We ran DFT (LDA) on Mo4SSe7 (P3m1) (+0.5% biaxial strain in the (0001) plane) and found that its hole mass (harmonic mean over directions) is 0.970 m_e. We ran PBE+D3(BJ) on WMoS2Se2 (Pm) (-1.5% equibiaxial strain in (001)) and found that its hole mass (harmonic mean over directions) is 0.922 m_e, its energy relative to the unstrained cell is 7.104 meV/atom and its mean in-plane stress, positive in tension is -4.044 GPa. We ran DFT (LDA) on defect chalcopyrite CdAl2Te4 (+3% equibiaxial strain in (001)) and found that its hole mass (harmonic mean over directions) is 0.281 m_e, its energy relative to the unstrained cell is 6.026 meV/atom and its mean in-plane stress, positive in tension is 1.030 GPa. We ran DFT (PBE) on HgCd7S6Se2 (Cm) and found that its hole mass (harmonic mean over directions) is 0.231 m_e. We ran PBE+D3 on Ga5Al3Se8 (P3m1) (+1% equibiaxial strain in (0001)) and found that its hole mass (harmonic mean over directions) is 0.268 m_e. We ran DFT (LDA) on HgZnS2 (P3m1) and found that its hole mass (harmonic mean over directions) is 0.218 m_e, its shear modulus (Hill average) is 10.11 GPa, its Young's modulus (Hill average) is 29.10 GPa, its elastic constant C11 is 90.27 GPa and its elastic constant C12 is 67.13 GPa. When WMo3S3Te5 (Pm) (at 3 GPa) is calculated with GLLB-SC, the hole mass (harmonic mean over directions) is 2.180 m_e. When Mg2ScGa3O8 (Cm) (-1.5% equibiaxial strain in (001)) is calculated with DFT (LDA) (remark: doubtful), the hole mass (harmonic mean over directions) is 1.129 m_e. We ran DFT (PBEsol) on GeC3O8 (C2) and found that its hole mass (harmonic mean over directions) is 2.056 m_e, its shear modulus (Hill average) is 77.15 GPa, its Young's modulus (Hill average) is 180.6 GPa, its Poisson's ratio (Hill average) is 0.171 and its longitudinal speed of sound in a polycrystal is 7.258 km/s. When a two-dimensional crystal of platinum diselenide (uniaxially strained in-plane by -0.5%, normal to a shortest lattice vector) is calculated with GFN1-xTB (tight binding), the hole mass (harmonic mean over directions) is 1.977 m_e, the energy relative to the unstrained cell is 0.144 meV/atom and the uniaxial stress, positive in tension is -0.232 N/m. We ran DFT (PBEsol) on Ba2SrTi3O9 (Cmmm) (-3% equibiaxial strain in (001)) (remark: doubtful) and found that its hole mass (harmonic mean over directions) is 1.128 m_e. We ran DFT (r2SCAN) on Ba2NF (P-3m1) and found that its hole mass (harmonic mean over directions) is 2.128 m_e. When manganese phosphorus trisulfide (C2/m) (+0.75% [010] uniaxial strain) is calculated with rev-vdW-DF2 (remark: doubtful), the hole mass (harmonic mean over directions) is 1.065 m_e. We ran GFN1-xTB (tight binding) on SnSi7C8 (R3m) and found that its hole mass (harmonic mean over directions) is 1.568 m_e. We ran mBJ on alpha-zinc orthovanadate and found that its hole mass (harmonic mean over directions) is 2.086 m_e. We ran vdW-DF-C09 on a two-dimensional crystal of ZrSSe (strained -1.6% along both in-plane axes) and found that its hole mass (harmonic mean over directions) is 0.186 m_e, its energy relative to the unstrained cell is 5.974 meV/atom and its mean in-plane stress, positive in tension is -1.607 N/m. We ran PW91 on Zn4SSe2Te (P3m1) and found that its hole mass (harmonic mean over directions) is 0.262 m_e. We ran DFT (PBE) on MgZnSiGeO6 (R3) (uniaxial strain ∥ [0001]: +1%, transverse dimensions constant) (remark: doubtful) and found that its hole mass (harmonic mean over directions) is 3.193 m_e. When Mg4Zn3O7 (R3m) (at 2 gigapascals) is calculated with PBEsol+D3, the hole mass (harmonic mean over directions) is 1.225 m_e. We ran revPBE on Rb2Mg8YLuSb8 (C2/m) (-1% equibiaxial strain in (001)) (remark: doubtful: the gap is so narrow that the bands may be inverted) and found that its hole mass (harmonic mean over directions) is 0.192 m_e. We ran DFT (PBEsol) on GeSi2O6 (C222) (+3% [001] uniaxial strain) (remark: doubtful) and found that its hole mass (harmonic mean over directions) is 2.490 m_e. When ZnV2P4O14 (P-1) is calculated with PBEsol+U (remark: doubtful), the hole mass (harmonic mean over directions) is 3.522 m_e. We ran DFT (r2SCAN) on Li4Ti2PbSiO10 (P-4m2) (lattice parameters set to Li4Ti2SiGeO10 values) and found that its hole mass (harmonic mean over directions) is 1.526 m_e. We ran DFT (PBEsol) on beta-lutetium pyrosilicate (+2% equibiaxial strain in (010)) and found that its hole mass (harmonic mean over directions) is 2.132 m_e, its energy relative to the unstrained cell is 7.674 meV/atom and its mean in-plane stress, positive in tension is 5.111 GPa.